Calculated properties

* alpha-BaSnP₂O₈: MVS calculated minimum vertical band gap 5.377 eV; vs measured: optical gap = 3.65 eV (UV absorption edge, UV-Vis absorption)
* KRbHgTe in F4̄3m: r2SCAN meta-GGA volume per atom 38.0 Å^3/atom
* GaAl₃N₂P₂ in P3m1: r2SCAN meta-GGA volume per atom 15.3 Å^3/atom
* InB3P2As2 in Amm2: r2SCAN meta-GGA E_form 0.12 eV atom⁻¹
* IrCuAl2 in Fm-3m: r2SCAN meta-GGA mean density of states in a window of roughly ±0.2 eV centred on EF 0.345 states/eV per atom, ⟨vF⟩ 8.534 10⁵ m/s, direction-averaged ωp 7.375 eV, ⟨ρλ⟩ (orientational average) 8.447 10⁻¹⁶ Ω m²
* InCrO₂ in R3̄m, +1% equibiaxial strain in (112̄0): HSE06 hybrid DFT magnetic moment per atom 0.75 μ_B/atom
* OsPdSb in F4̄3m: DFT (PBEsol) softest optical mode frequency at q = 0 (negative if unstable) 168.7 cm-1
* VTiCN in R3m: r2SCAN meta-GGA unit-cell parameter a 2.963 Å, lattice parameter c 14.60 Å, mass per unit volume 5.601 g/cm³, nearest-neighbor distance averaged over all atoms 2.082 Å, minimum first-shell distance around C 2.057 Å, longest C–neighbour distance in the first coordination sphere 2.106 Å